Simulation summary

amorphous SiO2 with 4.1 OH per nm², reaction O-[C4H12NSi]* + HfCp2Me2 → O-Hf(C5H5)2Me* + [C4H12NSi]Me (HfCp2Me2 = bis(cyclopentadienyl)dimethylhafnium) at a full inhibitor layer of bis(dimethylamino)dimethylsilane (bound by SiMe2(NMe2)2 + H* → SiC4H12N* + C2H7N; 2.1 per nm²), less one molecule per cell,, 1.45 nm² cell, gas at 10 Pa | transition-state theory on rev-vdW-DF2//r2SCAN+rVV10 (remark: not checked against measurements; a higher saddle may lie on the way; from a constrained structure, not a true saddle; one patch of a glass that a learned potential made; the reference layer relaxed to a lower form; the slab has a lower form; with estimated vibrations) | decadic logarithm of the rate coefficient in s⁻¹ for reaction out of the adsorbed state at 250 °C -16.1
clean Cu(111) surface, reaction HfCl4 → HfCl3* + Cl* at a full inhibitor layer of CF3COOH (bound by CF3COOH → C2O2F3* + ½ H2; 6.1 per nm²), 1.48 nm² cell, gas at 10 Pa | transition-state theory on rev-vdW-DF2//r2SCAN+rVV10 (remark: not checked against measurements; the inhibitors move aside, over an unknown barrier; the top may be a constrained point on the way into the layer; with estimated vibrations) | decadic logarithm of the rate coefficient in s⁻¹ for reaction out of the adsorbed state at 250 °C -8.1
clean Ru(0001) surface, reaction Ru(tmm)(CO)3 → Ru(tmm)(CO)2* + CO* (Ru(tmm)(CO)3 = tricarbonyl(trimethylenemethane)ruthenium) at a full inhibitor layer of trimethylamine (bound by NMe3 → C3H8N* + ½ H2; 3.2 per nm²), less one molecule per cell,, 1.57 nm² cell, gas at 10 Pa | transition-state theory on rev-vdW-DF2//r2SCAN+rVV10 (remark: not checked against measurements; from a constrained structure, not a true saddle; the inhibitors move aside, over an unknown barrier; the top may be a constrained point on the way into the layer; with estimated vibrations) | decadic logarithm of the rate coefficient in s⁻¹ for reaction out of the adsorbed state at 250 °C 6.1
a-Al2O3 slab with 7.2 surface OH per nm², reaction MoCl5 → MoCl4* + Cl* at a full inhibitor layer of methanesulfonic acid (bound by MeSO3H + OH* → CH3SO3* + H2O; 3.6 per nm²), 1.11 nm² cell, gas at 10 Pa | transition-state theory on HSE06-D3(BJ)//r2SCAN+rVV10 (remark: not checked against measurements; one patch of a glass that a learned potential made; the slab has a lower form; with estimated vibrations) | decadic logarithm of the rate coefficient in s⁻¹ for reaction out of the adsorbed state at 400 °C -8.2